Co3Cu3V2 in C2/m, -4.5% uniaxial strain along [001] | PET-OMat-S (machine-learned potential) | ΔE vs. the undeformed cell 8.396 meV atom⁻¹ | axial stress under uniaxial loading (tensile positive) -4.765 GPa
O5Ta2 in Cmmm, -1.6% biaxial strain in the (001) plane | MACE-MPA-0+D3(BJ) (machine-learned potential) | ΔE vs. the undeformed cell 12.21 meV atom⁻¹ | average in-plane stress (tensile positive) -9.054 GPa
rutile GeO2, -1% biaxial strain in the (001) plane | DFT-PBEsol | ΔE vs. the undeformed cell 2.549 meV atom⁻¹ | average in-plane stress (tensile positive) -4.051 GPa
BiSb3Se3Te3 in R3m, +0.8% biaxial strain in the (001) plane | MACE-MPA-0+D3(BJ) (machine-learned potential) | ΔE vs. the undeformed cell 0.717 meV atom⁻¹ | average in-plane stress (tensile positive) 0.480 GPa
Co2PtNiSi4 in Pm, -1% biaxial strain in the (001) plane | GFN1-xTB (tight binding) (remark: doubtful: it relaxed to a cell whose proportions differ from the given one's by over 8%) | ΔE vs. the undeformed cell 1.770 meV atom⁻¹ | average in-plane stress (tensile positive) -2.204 GPa
ordered Hf0.5Ti0.5S2 in P2/m, +2.25% shear strain between [010] and [001] | rev-vdW-DF2 | ΔE vs. the undeformed cell 2.000 meV atom⁻¹ | σ_shear 1.416 GPa
Co2IrTi in P4/mmm, +1% biaxial strain in the (110) plane | MACE-MPA-0 (machine-learned potential) | ΔE vs. the undeformed cell 2.891 meV atom⁻¹ | average in-plane stress (tensile positive) 3.595 GPa
ordered Ga1.5Al0.5O3 in R3, +2% biaxial strain in the (0001) plane | MACE-MPA-0 (machine-learned potential) | ΔE vs. the undeformed cell 10.62 meV atom⁻¹ | average in-plane stress (tensile positive) 8.568 GPa
C, sheet, +1.5% uniaxial strain along a shortest lattice vector | PET-MAD-S 1.6 (machine-learned potential) | ΔE vs. the undeformed cell 5.261 meV atom⁻¹ | uniaxial stress (tension positive) 4.256 N/m
CrO3 in Ama2, +1.5% uniaxial strain along [001] | PBE+D3(BJ) | ΔE vs. the undeformed cell 0.051 meV atom⁻¹ | axial stress under uniaxial loading (tensile positive) 0.260 GPa
CdHgSTe in Pmm2, +1% biaxial strain in the (001) plane | Stillinger-Weber (force field) | ΔE vs. the undeformed cell 1.119 meV atom⁻¹ | average in-plane stress (tensile positive) 0.616 GPa
α-cristobalite O2Si, +2% biaxial strain in the (100) plane | non-SCC DFTB (tight binding) | ΔE vs. the undeformed cell 1.605 meV atom⁻¹ | average in-plane stress (tensile positive) 0.957 GPa